DFT results

compound; space group; functional; result
trigonal SnTe2; No. 164; r2SCAN+rVV10; "wavelength (dip in reflectance) 450 nm; reflectance (dip in reflectance) 32 %"
monoclinic InRuF6; No. 12; r2SCAN+rVV10 shifted to the HSE06 gap; "onset of direct absorption at 1 per μm 2.90 eV; computed onset above band gap 0.05 eV; onset of direct absorption at 10 per μm 4.30 eV; direct absorption at 589 nm 0.00 per μm; efficiency of an ideal solar cell 0.5 μm thick by direct absorption 1.0 %"
monoclinic Sr2ZnAl2; No. 12; r2SCAN; "plasma frequency 2.79 eV; rms Fermi velocity 3.79 ×10⁵ m/s; resistivity times mean free path 26.1 ×10⁻¹⁶ Ω m²; lowest plasma frequency 2.31 eV; highest plasma frequency 3.31 eV; resistivity times mean free path along best axis 18.8 ×10⁻¹⁶ Ω m²"
orthorhombic AlSnP14; No. 62; r2SCAN; states at Fermi level with spin-orbit coupling 0.26 per eV per atom